Within the study of a defect in DD-RSH-CAM (on r²SCAN's structures), a H interstitial defect in LiO2RbZn (I-4m2) is found to have an interstitial hydrogen's donor level below the conduction-band bottom, by DD-RSH-CAM of 0.77 eV, a defect's acceptor level by DD-RSH-CAM, above the valence-band top of 5.12 eV and a defect's deepest level by DD-RSH-CAM, from the nearer band edge of 0.77 eV.